Formula & Space group & Functional & Result \\
\hline
orthorhombic SrV$_2$O(PO$_4$)$_2$ & #62 & r2SCAN+U & band gap pressure coefficient 6.7 meV/GPa; theoretical volumetric deformation potential of the energy gap -0.62 eV; theoretical dE_g^dir/d ln V -0.62 eV; slope of ln(magnetic moment) vs. ln(volume) 0.09; modulus of hydrostatic compression 92.0 GPa \\
orthorhombic Mg$_{14}$ZnCoO$_{16}$ & #47 & r2SCAN meta-GGA & mean atomic spin moment of cobalt including its induced spin density 2.94 Bohr magnetons \\
triclinic C$_{10}$H$_{17}$Cl$_5$ORuS$_2$ & #2 & r2SCAN + SOC & VB spin splitting 0.00 meV; α (VB spin splitting) 0.00 eV Å; spin-orbit-induced spin splitting in the conduction band 0.00 meV; spin-splitting coefficient α$_{CB}$ 0.00 eV Å \\
monoclinic C$_4$H$_6$O$_7$Sr & #4 & r2SCAN+rVV10 & m$_h$* along [101] 1.8 m_e; hole effective mass along b 5.0 m_e \\